Within r2SCAN+D3(BJ), a sheet of SnHgSe2 (space group R3m) (2 layers) (remark: doubtful) is found to have a work function of 4.23 eV.